CuAgAl$_2$Se$_4$ (space group I$\bar{4}$, #82), 1 + 1 superlattice by DFT (LDA) -> m$_h$* (harmonic average over directions) 0.331 mₑ
TiZrSi (space group Cmcm, #63) by DFT-PBEsol -> calculated energy gap 0.00 eV